DFT results

Ru replacing Cu at the (211) twin in θ CuAl2, Cu substitutional site, 0.7 Å off the boundary plane, 1 solute/0.74 nm² by r2SCAN (remark: not checked against measurements) -> bulk-to-segregation-site energy difference for the solute, substitutional in bulk CuAl2 as reference (negative = exothermic segregation) 0.17 eV
amorphous InGaZnO4 with 6.9 OH per nm², band of the antisymmetric Si-Cl stretch of Cl bonded to Si (2 modes per cell) at the reacting site after the step O-Si(SiCl3)Cl2* + H2O → O-Si(SiCl3)Cl(OH)* + HCl (earlier: Si2Cl6 binds at O-H and loses Cl as HCl; SiCl3 = trichlorosilyl), 1.2 nm² cell by PBEsol (remark: not checked against measurements; one small patch, and a learned potential made the glass; another conformer than in r2SCAN+rVV10; the product may have lower forms; rough, from few k-points) -> infrared intensity per cell, sum of the two in-plane polarizations 280 km/mol
amorphous Si3N4 with 4.3 NH2 and 4.3 NH per nm², etch step (*N)3Si(NH2) + HF(g) → (*N)2SiF(NH2) + *NH (HF breaking the Si-N back bond, with a neighbouring group of the surface as the proton's relay), at the Si that starts bonded to N at 1.72, N at 1.75, N at 1.77 and N at 1.77 Å, whose 1.77 Å bond breaks, 1.16 nm² cell by RPBE//r2SCAN+rVV10 (remark: not checked against measurements; one patch of a glass that a learned potential made; one site of one small amorphous model; the surface is metastable, as it has a lower form) -> pre-reaction adsorption energy (negative = favorable) -0.64 eV, reaction energy ΔE at the best site identified (product minus isolated reactants) -0.64 eV
one Ti atom adsorbed on the Cu(100) slab with an applied equibiaxial tensile strain of 1.5% by PBEsol (remark: not checked against measurements) -> ΔE_hop, easy direction 0.566 eV, activation energy for adatom exchange with a surface atom 0.577 eV